## isolated Nb adatom at the A-type step (square microfacet) of Re(0001)
DFT (PBEsol) results
remark: the same calculation in r2SCAN+rVV10 missed its lab check on metal adatoms
adsorption energy at the base of the step, with respect to an isolated atom (negative means binding): -8.284 eV

## HfZrO4 (HZO) in Pc, Si_Hf, μ_tot(q = 0) = 0 μB, μ_tot(q = -1) = 1 μB, q = 0 in a metastable atomic configuration
DD-r2SCAN results
remark: such values missed their lab check
vertical absorption energy for exciting an electron from the defect at charge -1 to the conduction band: 3.35 eV

## monoclinic HfO2 in P21/c, Br on O's site, charge 0, spin 1/2, on the O site with 3 Hf at a mean 2.08 Å, about C1 symmetry
PBEsol on HSE06 geometries results
net unpaired spin on all bromine atoms combined: 0.01 electrons
net unpaired spin on all hafnium atoms combined: 0.65 electrons
net unpaired spin on all oxygen atoms combined: 0.34 electrons

## amorphous In-Ga-Zn oxide (In:Ga:Zn = 1:2:1), O atom (bonded to 1 In, 1 Ga and 1 Zn; 2.55 Å from the defect) at interstitial H (charge -1; as a hydroxyl; nearest metals In at 2.5 Å, Zn at 2.6 Å, In at 2.7 Å, In at 2.7 Å and Zn at 2.8 Å)
LAK on r2SCAN geometries results
remark: such values missed their lab check; a learned potential made the glass; it may ionize in a larger cell; metals trap two of the electrons, and in HSE06 such forms are almost never as stable as charge +1; includes a lasting rearrangement of the glass; the sign means little, as η is near 1
C_Q(¹⁷O): 3.59 MHz

## Cu (copper) in Fm-3m, (100) cleavage through a layer of substitutional La on Cu sites, La areal density 3.92 nm⁻², i.e. 1 per 4 in-plane primitive cells, uncharged cell, interlayer spacing 1.79 Å at the cut
PBEsol on rescaled r2SCAN geometries results
remark: not checked against measurements
change in rigid work of separation per La atom relative to the pure crystal: -1.41 eV
ideal cleavage strength (rigid separation, estimated at the opening where the r2SCAN stress peaks): 17.5 GPa
relative change in maximum cleavage stress with respect to the pristine crystal, estimated at the separation where the r²SCAN traction peaks: -29.6 %

## diamond (carbon), (Be_C + O_C) complex, charge -1, Cs symmetry, atom: the defect's O, with 2 C and 1 Be as neighbours
r2SCAN meta-GGA results
highest single-atom vibrational wavenumber with all other atoms frozen: 776 cm⁻¹
Einstein wavenumber along the intermediate principal axis (all other atoms fixed): 741 cm⁻¹
Einstein wavenumber along the softest principal axis (all other atoms fixed): 607 cm⁻¹

## amorphous indium gallium zinc oxide with an atomic ratio of In:Ga:Zn = 3:2:1, In atom (with a share of the trapped electrons; neighbours O at 2.11, 2.12 and 2.17 Å; nearest metal In at 2.90 Å; 3.02 Å from the defect) at interstitial H (charge -1; as a hydroxyl; nearest metals Ga at 2.4 Å, In at 2.5 Å, In at 2.8 Å, In at 3.0 Å and In at 3.6 Å)
HSE06 ΔSCF on r2SCAN geometries results
remark: not checked against measurements; a learned potential made the glass; it may ionize in a larger cell; metals trap two of the electrons, and in HSE06 such forms are almost never as stable as charge +1; without the cell's charged background, about 0.2 eV higher per unit of positive charge
XPS chemical shift ΔE_b of the In 3d level relative to its mean in the defect-free film: -0.90 eV

## amorphous indium gallium zinc oxide with an atomic ratio of In:Ga:Zn = 4:1:1, O atom (bonded to 3 In and 1 Zn; 3.99 Å from the defect) at interstitial H (charge -1; as a hydroxyl; nearest metals In at 2.5 Å, In at 2.5 Å, Zn at 2.5 Å, In at 2.8 Å and In at 3.0 Å)
r2SCAN meta-GGA results
remark: such values missed their lab check; a learned potential made the glass; metals trap two of the electrons, and in HSE06 such forms are almost never as stable as charge +1; includes a lasting rearrangement of the glass
C_Q(¹⁷O): -2.18 MHz
EFG asymmetry parameter η: 0.31

## MgO (magnesium oxide) in Fm-3m, Ag_Mg, charge +1, spin 1, about Oh symmetry, nucleus: Mg with 6 O at 2.06 to 2.11 Å, 4.25 Å from the atom with the most spin, mean of 6 alike
r2SCAN on HSE06 geometries results
magnesium-25 quadrupole coupling constant eQV_zz/h: 0.97 MHz
Voronoi spin population of the atom: 0.009 electrons

## 1.4×10²¹ cm⁻³ Si-doped GaAlAs2 (P-4m2 host, As-site dopant fraction 6.25%), ordered alloy supercell, periodic charge-neutral doping, pristine r2SCAN lattice constants, SOC not included
LAK on r2SCAN geometries results
remark: not checked against measurements
doping-induced energy shift of the bottom level of the split CB edge manifold: 0.066 eV
spectral weight (split conduction band edge, lowest level): 50 %
ΔE of the second-lowest split CBM level (doped minus undoped): 0.171 eV
fraction of conduction-band-edge spectral weight in the second lowest of the split levels: 48 %

## m-zirconia, (Nb_Zr + Sr_Zr) complex, charge 0, spin 1/2, about C1 symmetry, nucleus: Zr with 7 O at 1.98 to 2.49 Å, 2.1 Å from the atom with the most spin
PBEsol on HSE06 geometries results
remark: this charge is never the stable one
⁹¹Zr quadrupole coupling constant C_Q: -52.0 MHz
Voronoi spin population of the atom: -0.010 electrons

## Si(100)-p(2×2) (clean, buckled dimers), C atom (bonded to 3 H and Pt; C-Pt 2.05 Å) of intact adsorbed Pt(MeCp)Me3, adsorbate coverage of 0.85 per nm²
HSE06 ΔSCF on r2SCAN+rVV10 geometries results
remark: not checked against measurements; partly dissociated, with a bond stretched by over 18%; at best metastable, as a reacted form is lower
core-level C 1s binding-energy shift (relative to C bonded to 3 H and Pt in gaseous Pt(MeCp)Me3): -0.59 eV

## am-Ta2O5 with a surface OH concentration of 4.7 per nm², C atom (in C8H20N2OTa; bonded to N and 3 C) of the adsorbed product of the step O-Ta(NtBu)(NEt2)2* + H2O → O-Ta(NtBu)(NEt2)(OH)* + HNEt2 (earlier: Ta(NtBu)(NEt2)3 binds at O-H and loses NEt2 as HNEt2), adsorbate coverage of 0.79 per nm²
r2SCAN on r2SCAN+rVV10 geometries results
remark: one small patch, and a learned potential made the glass; the surface is metastable, as it has a lower form; the product may have lower forms
net Bader charge of the carbon atom in the ground state: 0.48 e
Bader charge of C with the core hole (hole charge included): -0.67 e
adsorbate Bader electron gain in the core-hole state (overstates charge transfer): 0.10

## bare (111) surface of cubic bixbyite In2O3, surface In atom (bonded to 5 O, and to N of the adsorbate; 1.2 Å below the adsorbate-free surface's top heavy atom) beside intact adsorbed SiMe3(NMe2), adsorbate coverage of 0.56 per nm²
PBEsol ΔSCF on r2SCAN+rVV10 geometries results
remark: its lab check passed, but had no case like this; its calibration, in a metal, may not carry over
binding energy E_b of the indium 3d5/2 level with respect to the vacuum level of the surface without adsorbates (calibrated to one measured line): 449.41 eV

## NiCl2(10-14), top Ni atom (originally bonded to 5 Cl) carrying 1 acnac (the surface has 1 Cl fewer; acnac = 4-iminopent-2-en-2-olate), lateral cell area of 1.44 nm²
r2SCAN+rVV10 results
Bader charge q of the nickel atom: 1.08 e
sum of the Bader charges of the ligands: -0.43 e
outward displacement of the Ni atom: 0.16 Å
shortest bond length between the Ni atom and the surface: 2.37 Å
number of surface atoms still bonded to the Ni atom: 4

## P substituting for Si at the (103)[010] symmetric tilt grain boundary in C11b WSi2, one solute atom per 1.00 nm²
r2SCAN meta-GGA results
remark: not checked against measurements
energy of the solute at its most stable segregation site minus that on a substitutional site in bulk WSi2: -0.13 eV